First-principles data

## F-43m InAs(110) on Fm-3m PbS(110), fit 3
r2SCAN+rVV10 with HSE06 band edges results
valence-band edge of InAs above that of PbS: 0.175 eV
conduction-band edge of InAs above that of PbS: 0.0224 eV

## Lu6CuSn2 in P-62m
r2SCAN+rVV10 results
ρ_calc: 9.96 g/cc
signed distance to the hull of all other phases (positive above): 45 meV/atom
atomization energy per atom: 4.77 eV/atom
N(E_F): 0.49 per eV per atom